amorphous InGaZnO4 (cooled at 270 K/ps), O atom (bonded to 1 In and 3 Ga at 1.92 to 2.54 Å), defect-free, quenched sample 4 by r2SCAN with semicore states (remark: such values missed their lab check; a learned potential made the glass) → C_Q (e²qQ/h) of ¹⁷O 2.35 MHz